DFT results

Crystal  Symmetry  Case  Functional  Remark  Result
non-crystalline In–Ga–Zn oxide with [In]:[Ga]:[Zn] = 2:1:2  -  Zn atom (bonded to 4 O; 2.44 Å from the defect) at interstitial H (charge -1; as H on metal; nearest metals Zn at 1.8 Å, In at 1.9 Å, Zn at 2.4 Å, In at 3.3 Å and Zn at 3.4 Å)  LAK on r2SCAN geometries  such values missed their lab check; a learned potential made the glass; usually not the lowest form at this charge  ⁶⁷Zn quadrupole coupling C_Q (eQV_zz/h) 19.1 MHz
pair of neutral W and Hg atoms in vacuum  -  lowest-energy state found, classical scattering from the repulsive branch, as a function of c.m. collision energy  scalar-relativistic CCSD(T)  not checked against measurements; less sure, as one determinant describes the pair poorly  elastic momentum-transfer cross section Qm at 100 eV 5.76 Å²; elastic momentum-transfer cross section Qm at 300 eV 3.77 Å²
hexagonal tantalum nitride  P-6m2  WC-type, [0001] tension under a constant hydrostatic pressure of 8 GPa, other stress components relaxed, stress and strain relative to the hydrostatic state  DFT (r2SCAN)  past the first instability in r2SCAN  ρv² of the slowest elastic wave at 17.5% elongation 52.0 GPa; ρv² of the slowest elastic wave at 27.5% elongation -42.5 GPa
the gas-phase dissociative ionization e⁻ + HfMeF3 → HfMeF2 + F⁺ + 2 e⁻  -  -  PBE0-D3(BJ)//ωB97X-D3(BJ)  not checked against measurements  thermodynamic energy threshold E_thr at 0 K 24.38 eV
amorphous In-Zn oxide (In:Zn = 1:2)  -  In atom (bonded to 5 O; to 6 O without the defect; 2.37 Å from the defect) at an O vacancy (charge 0; the missing O was bonded to 2 In and 2 Zn; nearest metals In at 2.0 Å, Zn at 2.0 Å, Zn at 2.1 Å, In at 2.4 Å and Zn at 3.4 Å)  LAK on r2SCAN geometries  such values missed their lab check, which had only other elements; a learned potential made the glass; it may ionize in a larger cell  quadrupole coupling constant C_Q of ¹¹⁵In -267 MHz
Si on Mo's site in free-standing monolayer 2H-MoTe2  -  -  hybrid DFT (HSE06)  such values missed their lab check  acceptor ionization energy (0/-1) 0.80 eV; (0/-1) CTL below the CBM 0.77 eV; ε(0/-1) vs. vacuum -4.41 eV
reaction RuCp(CO)* → Ru(CO)* + (Cp)* on Ru(10-15)  -  -  harmonic transition-state theory on optB88-vdW//rev-vdW-DF2  the same calculation in rev-vdW-DF2 missed its lab check on barriers  base-10 logarithm of the forward reaction rate constant in s⁻¹ at 200 °C 5.7; base-10 logarithm of the forward reaction rate constant in s⁻¹ at 300 °C 7.0; base-10 logarithm of the forward reaction rate constant in s⁻¹ at 400 °C 8.0; log₁₀(k_−1/s⁻¹), reverse step, per site with θ = 1 for each reacting adsorbate, T = 300 °C 8.3
amorphous SiO2 with 4.1 OH per nm²  -  reaction O-H* + HfCp2Cl2 → O-Hf(C5H5)2Cl* + HCl (HfCp2Cl2 = dichlorobis(cyclopentadienyl)hafnium) at a full inhibitor layer of (dimethylamino)trimethylsilane (bound by SiMe3(NMe2) + H* → SiC3H9* + C2H7N; 2.8 per nm²), 1.45 nm² cell  ωB97M-V//r2SCAN+rVV10  not checked against measurements; one patch of a glass that a learned potential made; the slab has a lower form  reaction energy to the adsorbed products, relative to the separated reactants 1.95 eV; reaction energy between isolated reactants and isolated products 1.81 eV
the aqueous cleavage of the Si-H bond of SiH(SiH3)2-H (a cluster model of silicon) by F⁻  -  3 further explicit waters, etchant at 1 mol/L, associative path  LC-ωPBE-D3(BJ)/SMD//B3LYP-D4  this method missed its lab check  free energy of the pre-reaction complex with respect to the isolated reactants at 25 °C 35.3 kJ/mol; ΔG of TS1 for Si-F bond formation at 25 °C with respect to the separate reactants 74.7 kJ/mol; relative Gibbs energy of the intermediate adduct (25 °C, separated reactants taken as zero) 63.3 kJ/mol; ΔG(TS2, Si–H cleavage + H transfer) vs. separated reactants at 25 °C 121.9 kJ/mol; ΔG(separated reactants → product complex) at 25 °C 1.3 kJ/mol
amorphous Ga-Zn oxide (Ga:Zn = 2:1)  -  O atom (neighbours Ga at 1.86 Å (which has 5 O), Ga at 1.90 Å (5 O), Zn at 2.00 Å (5 O)), defect-free, quenched sample 1  r2SCAN ΔSCF  not checked against measurements; a learned potential made the glass  O 1s core-level binding energy shift relative to the O average in the defect-free film -0.77 eV
interstitial H at the Si-terminated CoSi₂(111) ∥ Ta-terminated WC-prototype TaN(0001) coincidence interface  -  Γ = 1/0.86 atoms/nm², 7:12 interface supercell, twisted by 10.9°, TaN lattice strained -2.2% and -2.2%  DFT (r2SCAN)  this method missed its lab check; an idealized interface, with no sites tried inside the TaN; the conductor would break within itself first  solute-induced change in the work of separation per solute atom in the Rice-Wang model, solute on the TaN side after fracture (negative = embrittling) -1.08 eV; change in Griffith work of interfacial separation due to the solute, per unit area, solute on the TaN free surface after cleavage -0.20 J/m^2
otherwise H-terminated Ge(110)  -  reaction Ge2H6(g) → GeH3* + GeH3* (dissociative adsorption) at two bonded surface atoms (bare Ge and bare Ge), 1.36 nm² supercell  transition-state theory on HSE06-D3(BJ)//r2SCAN+rVV10  r2SCAN+rVV10 missed its lab check on barriers  log10 of the reaction rate per free site in s⁻¹ from the gas at 1 Torr and 300 °C -0.2; log10 of the reaction rate per free site in s⁻¹ from the gas at 1 Torr and 400 °C 0.0; log10 of the reaction rate per free site in s⁻¹ from the gas at 1 Torr and 500 °C 0.3; log10[k(300 °C)/s⁻¹], starting from the adsorbed state 5.7; log10[k(400 °C)/s⁻¹], starting from the adsorbed state 6.7; log10[k(500 °C)/s⁻¹], starting from the adsorbed state 7.4
cubic indium oxide  -  substitutional Cu on the In site (CuIn), In site with O coordination number 6 and average bond distance 2.18 Å, supercell moment 2 μB for charge 0, 1 μB for charge -1, metastable atomic arrangement for charge -1  DFT (r2SCAN)  one charge would lose its carrier to a band; such energies were too low in their lab check  vertical photoionization energy for electron emission from charge state -1 0.79 eV
hydroxylated wz-ZnO(10-10) (surface densities in nm⁻²: terminal OH 3.0, bridging OH 3.0, H₂O 3.0)  -  band of the antisymmetric O-H stretch of hydrogen-bonded OH2 bonded to Zn (4 modes per cell), 1.3 nm² surface cell  DFT (PBEsol)  not checked against measurements; rough, from few k-points  integrated IR absorption intensity per cell, summed over both in-plane polarisations 6000 km/mol
Mo  Im-3m  randomly placed interstitial B atoms, 12.0 per 100 lattice sites  DFT (PBEsol)  -  volumetric mass density 9.89 g/cm3; volumetric strain with respect to the ideal crystal with an equal number of sites (error bar of at least 0.5 percentage points) 7.3 %
gas-phase dissociative electron attachment e⁻ + ReO2(OMe) → ReO2⁻ + OCH3  -  -  r2SCAN-D4//ωB97X-D3(BJ)  not checked against measurements  thermodynamic energy threshold E_thr at 0 K 2.43 eV
AlN  P63mc  ordered alloy with Ga on 1 of 8 Al sites, wurtzite structure, neutral Al7GaN8 cell of symmetry P3m1, in tension along [0001], other stresses relaxed  DFT (r2SCAN)  -  ε_trans along [2-1-10] at ε_axial = +15% -1.3 %; ε_trans along [2-1-10] at ε_axial = +16.2% -1.2 %; ε_trans along [2-1-10] at ε_axial = +17.5% -1.1 %
gas-phase reaction between SiH₃CH₃ and OH yielding SiH₃CH₂ and H₂O by abstraction  -  -  transition-state theory with Eckart tunneling on ωB97M-V//ωB97X-D3(BJ)  -  log10 per-collision reaction probability (HPL, 100 °C) -3.3; log10 per-collision reaction probability (HPL, 200 °C) -3.2; log10 per-collision reaction probability (HPL, 300 °C) -3.0; log10 per-collision reaction probability (HPL, 400 °C) -2.9
bare W(110)  -  reaction Hf(NMe2)4 → C8H23HfN4* + H* (by C-H scission; Hf(NMe2)4 = tetrakis(dimethylamido)hafnium) at a full inhibitor layer of hexafluoroacetylacetone (enol) (bound by Hhfac → C5HO2F6* + ½ H2; 2.0 per nm²), 1.48 nm² cell  r2SCAN+rVV10  the inhibitors move aside, over an unknown barrier  interatomic distance between the reacting carbon and hydrogen atoms at the transition state 1.53 Å; interatomic distance between the reacting hydrogen and tungsten atoms at the transition state 1.92 Å; interatomic distance between the reacting carbon and tungsten atoms at the transition state 2.97 Å
an isolated pair of neutral Cr and Sn atoms  -  lowest electronic state found  scalar-relativistic r2SCAN  -  E_HOMO at R = 2.2 Å -4.24 eV; E_HOMO at R = 2.4 Å -4.26 eV
O in place of one Si atom 0.6 Å below the Ni-terminated δ-Ni2Si(100) surface  -  axes b < a < c  BEEF-vdW on rescaled rev-vdW-DF2 geometries  the same calculation in rev-vdW-DF2 missed its lab check on pure metals; the clean slab may be magnetic  ΔE for host + H₂O(g) → host with O replacing one Si + H₂(g) + Si(s) 2.20 eV
free-standing θ-Al₂O₃(001) slab (C2/m) with 6 cation layers  -  indexed on a 11.8 × 2.9 × 5.6 Å cell, 2×1 cell, with 2 × (O replaced by NH) on each face per 34 Å² cell  r2SCAN+rVV10  not checked against measurements; sensitive to the arrangement of H; the k-mesh can miss a band edge  average ionization potential of the two surfaces 6.54 eV; E_vac − E_CBM averaged over both faces 1.76 eV; calculated bandgap (counting any surface states) 4.8 eV
F at the Σ11 [1-10] symmetric tilt grain boundary with (113) boundary plane in fcc Cu  -  on Cu sites, solute coverage 3.14 atoms/nm²  DFT (r2SCAN)  -  shortest F–Cu interatomic distance 2.11 Å; Bader charge of the F solute -0.76 e; Δδn (normal expansion, relative to clean GB) -0.03 Å
symmetric Σ5 [001] tilt grain boundary on the (310) plane of CsCl-type RuAl containing Co in place of Al  -  areal solute density 1.18 atoms/nm²  LDA + Landauer transport  the same calculation in r2SCAN missed its lab check on pure metals' clean boundaries; the functionals differ widely on the added resistance; what a magnetic solute adds depends strongly on the functional; may not be converged  change in specific resistance relative to the clean grain boundary -0.010 fΩ m²; RA 2.21 fΩ m²; average probability of electron reflection 74.4 %; Landauer–Büttiker conductance per unit area 0.3367 ×10¹⁵ S/m²